Compound  System  Functional  Remark  Result
hydrogen-terminated Si(110) surface  reaction H* + H* → H2(g) (recombinative desorption) at two top atoms that surface each other across a trough (Si-H and Si-H), 1.25 nm² supercell  transition-state theory on rev-vdW-DF2//r2SCAN+rVV10  r2SCAN+rVV10 missed its lab check on barriers  log10[k(400 °C)/s⁻¹] -2.5; log10[k(600 °C)/s⁻¹] 1.5; log10[k(800 °C)/s⁻¹] 4.0; log10[k(1000 °C)/s⁻¹] 5.7
an O vacancy with 2 N in place of 2 O beside it near the interface of amorphous Al2O3 on amorphous InGaZnO4  0.7 Å into the amorphous InGaZnO4 from interface 2  TASK  one site in one model; a metastable level in HSE06; the glass itself may hold the carrier; the defect moves or rebonds away from this site; includes a wider rearrangement of the stack; the same calculation in HSE06 missed its lab check  thermodynamic charge-state transition energy (+2/+1) measured from the valence band top of amorphous InGaZnO4 0.45 eV
a shorted capacitor of polar (Pca21) HfO2 (001) between W-ended WN(0001) electrodes  8 cation planes thick, NiAs-type WN strained to fit the film, abrupt single-domain model, polarization counted from cubic fluorite  r2SCAN+rVV10  not checked against measurements; the electrode is strained by up to 6.7%  mid-film out-of-plane polarization as a fraction of the bulk value 107 %
H-elimination step cyclo[CH2CH2CH2CH2CH2CH]* → cyclo[CH2CH2CH2CH2CHCH]* + H* on an W(110) slab  -  harmonic transition-state theory on r2SCAN+rVV10//rev-vdW-DF2  the same calculation in rev-vdW-DF2 missed its lab check on barriers  decadic logarithm of the forward rate coefficient in s⁻¹ at 200 °C 13.0; decadic logarithm of the forward rate coefficient in s⁻¹ at 300 °C 13.0; decadic logarithm of the forward rate coefficient in s⁻¹ at 400 °C 13.0; 300 °C reverse rate constant per site at unit coverages, log10(k/s⁻¹) 2.3
isolated neutral Br–Lu atom pair  lowest electronic state found, relative to the separated-atom limit  scalar-relativistic r2SCAN  not checked against measurements  pair interaction energy at an interatomic distance of 0.35 Å 8544.8 eV; pair interaction energy at an interatomic distance of 0.4 Å 5799.4 eV; pair interaction energy at an interatomic distance of 0.45 Å 4076.9 eV; pair interaction energy at an interatomic distance of 0.5 Å 2935.4 eV; pair interaction energy at an interatomic distance of 0.6 Å 1551.2 eV; pair interaction energy at an interatomic distance of 0.7 Å 858.3 eV
dissociation of an isolated HfCl(NH3) molecule into Hf(NH3) and Cl⁻ upon capture of a free electron  -  r2SCAN-D4//ωB97X-D3(BJ)  not checked against measurements  thermochemical threshold at 0 K 2.02 eV
the reaction Ta(NH2)Br2* → Ta(NH2)Br* + Br* on N-terminated ε-TaN(10-11)  -  optB88-vdW//rev-vdW-DF2  the same calculation in rev-vdW-DF2 missed its lab check  activation energy (E_a) relative to the adsorbed reactant state 0.09 eV
SiHCH3 on the Si-terminated PtSi(011) surface (axes b < a < c)  -  r2SCAN+rVV10//rev-vdW-DF2  the same calculation in rev-vdW-DF2 missed its lab check  formation energy w.r.t. CH4(g) + SiH4(g) + H2(g) -0.47 eV
amorphous HfO2 with 6.7 F per nm²  RuO4 adsorbed, 1.19 nm² cell  optB88-vdW//r2SCAN+rVV10  not checked against measurements; one patch of a glass that a learned potential made; the slab has a lower form  adsorption energy of the intact molecule, negative when bound -0.96 eV
an isolated pair of neutral Be and Sc atoms  lowest electronic state found, head-on collision, by centre-of-mass energy  scalar-relativistic Hartree-Fock  not checked against measurements  minimum interatomic separation R_min in a collision at 1 eV 2.144 Å; minimum interatomic separation R_min in a collision at 3 eV 1.733 Å; minimum interatomic separation R_min in a collision at 10 eV 1.281 Å; minimum interatomic separation R_min in a collision at 30 eV 0.967 Å; minimum interatomic separation R_min in a collision at 100 eV 0.698 Å; minimum interatomic separation R_min in a collision at 300 eV 0.4625 Å
SiO2/Si0.75Ge0.25(110) strained to Si  Si dangling bond (backed by three Si, a centre of the Pb family) near the interface, 0.9 Å into the Si0.75Ge0.25 from interface 1, total charge 0, reaction: Si• + H2O → Si-OH + H  r2SCAN + transition-state theory with a kT/h prefactor  one path at one site in one model; the bonds that change differ from those named; the released atom ends up bonded, not free; not checked against measurements  zero-point-corrected log10 of the reverse reaction rate in s⁻¹ at 125 °C 4.6; zero-point-corrected log10 of the reverse reaction rate in s⁻¹ at 400 °C 8.2
zinc(II) oxide  Co_{Zn}  r2SCAN with HSE06 band edges  such peaks were too low in GaN; this method missed its lab check on levels  emission maximum assuming radiative hole capture by a center of charge 0 0.85 eV
N vacancy in the near-interface region of Si3N4 on polar-face GaN  amorphous Si3N4 on GaN(0001) (Ga face), interface no. 1, 1.5 Å from the interface into the Si3N4, nearest neighbours 1 Ga + 2 Si  DFT-HSE06  one site in one model; a metastable level; the defect moves or rebonds away from this site; this method missed its lab check  +1/0 CTL relative to the GaN VBM 2.58 eV; trap level (+1/0) below E_C of GaN 0.63 eV; thermodynamic charge-state transition energy (+1/0) measured from the valence band top of amorphous Si3N4 2.09 eV; conduction band minimum of amorphous Si3N4 minus the (+1/0) charge transition level 2.35 eV; 0/-1 CTL relative to the GaN VBM 2.03 eV; trap level (0/-1) below E_C of GaN 1.18 eV
a-Ga-Zn-O (cation ratio Ga:Zn = 2:1)  Ga atom (bonded to 4 O at 1.82 to 1.90 Å), defect-free, melt-quenched sample 2  DFT-r2SCAN  such values missed their lab check; a learned potential made the glass  NQCC C_Q for Ga-71 -12.1 MHz; asymmetry parameter of the nuclear quadrupole interaction 0.59
polar Pca2₁ phase of Hf0.5Zr0.5O2 with 18.8 cat.% Sn  stress-free, one Hf13Zr13Sn6O64 SQS, monodomain, 1 = long axis, 3 = polarization direction with fluorite as the nonpolar reference  DFT-PBEsol  not checked against measurements; uncertain, as one strain is very soft  d33 -5.2 pm/V; d31 -13.6 pm/V; d32 -0.9 pm/V; d15 -8.7 pm/V; d24 4.3 pm/V
Ni_4 on clean α-Al2O3(0001)  most stable configuration found, no reaction with the surface  HSE06+D3(BJ)//r2SCAN+rVV10  the same calculation in r2SCAN+rVV10 missed its lab check; the flat form isn't level  per-atom dissociation energy of the supported cluster into isolated adatoms 0.78 eV; E_bind per atom, free-atom reference (positive = stable) 2.53 eV; fragmentation energy into adsorbed clusters of 2 and 2 atoms 0.90 eV